We ran r²SCAN on CuNpOP (space group P4/nmm, #129) and found that its volume-specific absorption cross-section σ_abs/V of a small sphere in H₂O (400–700 nm) is 18 μm²/μm³ and its volume-specific absorption cross-section σ_abs/V of a small sphere in H₂O (700–1350 nm) is 5.1 μm²/μm³. When FeMn₂Ni (space group I4̄m2, #119) is calculated with r²SCAN, the volume-specific absorption cross-section σ_abs/V of a small sphere in H₂O (400–700 nm) is 9.5 μm²/μm³ and the volume-specific absorption cross-section σ_abs/V of a small sphere in H₂O (700–1350 nm) is 4.2 μm²/μm³.